Calculated properties

formula; symmetry; case; theory; result
BTO; Amm2, orthorhombic; uniaxial strain ∥ [001]: +1.5%; LDA; "E_strain 1.905 meV per atom; uniaxial stress σ (positive in tension) 3.250 GPa"
NbTaAsP; Pmm2, orthorhombic; biaxially strained by +0.75% in the (001) plane; PBE; "E_strain 1.908 meV per atom; average in-plane normal stress (+ tensile, − compressive) 2.602 GPa"